In2Se5 (I4/m)
functional: MS-PBEl
remark: doubtful
hole effective mass (harmonic mean over directions): 0.883 m_e

K2TaBiO6 (Fm-3m)
functional: DFT (r2SCAN)
remark: doubtful
hole effective mass (harmonic mean over directions): 1.426 m_e

LaWN3 (Pmc21)
functional: DFT (r2SCAN)
hole effective mass (harmonic mean over directions): 0.782 m_e

TiSiC2 (P3m1)
functional: DFT (PBEsol)
hole effective mass (harmonic mean over directions): 0.323 m_e
Voigt–Reuss–Hill shear modulus: 77.68 GPa
Hill-averaged Young's modulus: 203.7 GPa
elastic constant C11: 347.6 GPa
elastic constant C12: 133.5 GPa

AlIn2GaTe2SeS (Cm)
functional: DFT (LDA)
hole effective mass (harmonic mean over directions): 0.282 m_e
mixing enthalpy with respect to Cm In3GaTe2SeS and Cm Al3GaTe2SeS: 2.845 meV/atom

Ba2MgS3 (P-3m1)
functional: LMBJ
hole effective mass (harmonic mean over directions): 0.759 m_e

Rb5NaS2Te (P4/mmm)
functional: DFT (LDA)
hole effective mass (harmonic mean over directions): 2.029 m_e

LuScSe2BrCl (Pmm2)
functional: rVV10
remark: doubtful
hole effective mass (harmonic mean over directions): 0.586 m_e